DFT results

crystal, symmetry, case, theory, remark, result
LaY4Al2, R-3m, "(10-11) surface, 13.5 Å film", r2SCAN+SOC, -, work function Φ 3.05 eV
cubic HgTl, #221, "(110)-oriented surface, slab thickness = 13.3 Å", HSE, -, density of states within about 0.2 eV of the Fermi energy 0.404 states/eV per atom
monoclinic Ga5AlPAs5, #8, "neutral As vacancy (site 3 of 5), 36-atom supercell, elemental reference states", GGA-PBEsol, -, defect formation energy 3.28 eV
orthorhombic Cu2ZnGeS2Te2, #42, "neutral Zn on the Te site, 32-atom supercell, elemental reference states", PET-OMAD-S (machine-learned potential), -, defect formation energy 1.24 eV
HfAu4Ga, -, "(100) film, thickness ≈ 7 Å, indexed as {110} in the underlying tetragonal cell, Pd substituted for the outermost Au", GGA-PBEsol, -, avg. NN distance rNN 2.690 Å; thickness between the outermost atoms 4.718 Å; shortest interatomic distance between a substituted site and the remainder of the film 2.597 Å
MgY2Ni, P4/mmm, "Al substituting for Ni, 12.5% Al", r²SCAN, -, density of states within about 0.4 eV of the Fermi energy 0.691 states/eV per atom
tetragonal Ag7Cu3, #123, "(110)-oriented surface, slab thickness = 8.1 Å", HSE, -, work function Φ 4.13 eV
monoclinic In2AlAs2Sb, #8, "(010)-oriented surface, slab thickness = 8.6 Å", HSE12, -, computed lowest direct band-gap energy E_dir 2.006 eV
monoclinic Sc5SiSeS3, #8, -, PET-MAD-S 1.6 (machine-learned potential), -, arithmetic mean of the Voigt and Reuss shear moduli 60.80 GPa; aggregate Young's modulus Y (VRH) 148.0 GPa; enthalpy of mixing ΔH_mix from the I4/m end members Sc5SiSe4 and Sc5SiS4 7.676 meV/atom; Hill-averaged Poisson ratio 0.217; aggregate compressional wave velocity VP 6.688 km s⁻¹; vt (polycrystal) 4.019 km s⁻¹
Zr2NbCN2, I4/mmm, "(001) surface, 13.7 Å film", TM, -, density of states within about 0.2 eV of the Fermi energy 0.310 states/eV per atom
tetragonal HfCu2Si2, #139, "Pb at the Si position, 1 in every 10 substituted", GGA-PBEsol, -, substitution energy E_sub 2.84 eV
rhombohedral K3Au3As2, #166, -, sX-LDA, -, hole effective mass (harmonic mean over directions) 0.574 m₀
K2SnZrSe4, P2/m, "neutral Se interstitial, 32-atom cell, from the pure elements", HSE, doubtful: it includes the strain energy of another functional's geometry, defect formation energy 1.00 eV
hcp elemental ruthenium, #194, "substitutional Au dopant, 1 in every 36 substituted", GGA-PBEsol, -, density of states within about 0.4 eV of the Fermi energy 0.782 states/eV per atom
CsVSSe2, P-1, "(010) surface, 13.1 Å film", HSE12, -, computed energy band gap 2.09 eV
rhombohedral ordered BaPd3Ga0.5Al0.5, #148, "(11-20)-oriented surface, slab thickness = 6.6 Å", HISS, -, work function Φ 3.52 eV